{"formula": "amorphous InGaZnO₄ with a low mass density of 4.75 g cm⁻³", "case": "O atom (bonded to 2 In and 2 Zn; 2.89 Å from the defect) at an O vacancy (charge 0; the missing O was bonded to 2 In, 1 Ga and 1 Zn; nearest metals Zn at 1.8 Å, Ga at 1.9 Å, In at 2.6 Å, In at 2.6 Å and Ga at 3.3 Å)", "xc": "r2SCAN", "remark": "such values missed their lab check; a learned potential made the glass", "¹⁷O C_Q [MHz]": -2.87, "EFG tensor asymmetry": 0.61}